DFT results

We ran r2SCAN on an O atom (bonded to 3 Ga; 3.00 Å from the defect) at an O vacancy holding one H (charge +1; as H on metal; the missing O was bonded to 2 In, 1 Ga and 1 Zn; nearest metals In at 2.1 Å, Zn at 2.2 Å, Ga at 2.2 Å, In at 2.8 Å and Ga at 3.3 Å) in InGaZnO₄ quenched into the amorphous state at 3 K ps⁻¹ (remark: such values missed their lab check; a learned potential made the glass; includes a lasting rearrangement of the glass) and found that its quadrupole coupling C_Q of ¹⁷O is 3.58 MHz and its field-gradient asymmetry η is 0.34.